DFT results

a-SiO₂ slab with 4.1 surface OH per nm², reaction O-[C5H13O2Si]* + MoCl5 → O-MoCl4* + [C5H13O2Si]Cl at a full inhibitor layer of trimethoxy(propyl)silane (bound by Si(nPr)(OMe)3 + H* → SiC5H13O2* + CH4O; 2.8 per nm²), less one molecule per cell,, supercell area of 1.45 nm² / r2SCAN+rVV10 (remark: one patch of a glass that a learned potential made; the slab has a lower form) / transition-state Bader charge of the reacting O atom: -1.53 e / transition-state Bader charge of the reacting Si atom: 3.09 e / transition-state Bader charge of the reacting Mo atom: 2.16 e / transition-state Bader charge of the reacting Cl atom: -0.57 e